Simulation summary

Within MACE-MPA-0 (machine-learned potential), BaCaRuAlO$_6$ (space group #216) (remark: not the ground state; doubtful: the cell and its end members may not have kept one structure) is found to have an energy of mixing from Ba2RuAlO6 and Ca2RuAlO6 in the Fm-3m structure of 17.38 meV/atom.